Computed values

Formula & Case & Theory & Remark & Solute binding energy at the most stable site relative to a substitutional site in bulk Mo, negative if bound [eV] \\
\hline
Mo Σ7 (321)[-111] symmetric tilt GB (bcc) containing Hf & one solute atom per 0.93 nm² & RPBE & the same calculation in r2SCAN missed its lab check & -0.71 \\